| crystal | space group | case | functional | remark | result |
|---|---|---|---|---|---|
| gas-phase dissociation LaH(NHMe)2⁻ → La(NHMe)2 + H⁻ | - | - | ωB97M-V//ωB97X-D3(BJ) | not checked against measurements | dissociation energy at 0 K 2.51 eV |
| Mo(110)-(2×1)-O (θ = 1/2, 3-fold hollow sites) | - | O atom (in C2H5O; bonded to C, and to 3 Mo of the surface) of reacted Si(OEt)4 (split into C6H15O3Si (on Mo and O) and C2H5O (on Mo)), θ = 0.89 nm⁻² | RPBE ΔSCF on r2SCAN+rVV10 geometries | not checked against measurements; other products may be lower | core-level O 1s binding-energy shift (relative to O bonded to C and Si in gaseous Si(OEt)4, after adding the adsorbate-free surface's work function) -0.60 eV |
| wz-Al0.75Sc0.25N:Ca,Si with 4.17% Ca and 4.17% Si as percentages of all cation sites | - | zero external stress, random alloy modelled by one Al32Sc12Si2Ca2N48 SQS | r2SCAN+rVV10 | - | mean Bader charge of Al 2.49 e; mean Bader charge of Si 3.14 e; mean Bader charge of Sc 1.88 e; mean Bader charge of Ca 1.43 e; mean Bader charge of N -2.32 e |
| cubic SiC | No. 216 | Si_C at the (111) intrinsic stacking fault, net charge 0 e | r2SCAN (VASP) | - | shortest Si-Si distance (on the site nearest the fault plane) 2.146 Å; displacement of Si off its site (on the site nearest the fault plane) 0.01 Å; shortest Si-Si distance (far from the fault) 2.145 Å; displacement of Si off its site (far from the fault) 0.00 Å; relaxation volume (far from the fault) 15.8 Å³ |